Calculated properties

r²SCAN predicts that Pb on Mg's site in MgO in Fm-3m (charge +2) has a Bader charge of O (mean over 6 atoms 2.1 Å from the defect's centre) of -1.48 e and a Bader charge of Mg (mean over 9 atoms 3.1 Å from the defect's centre) of 1.67 e.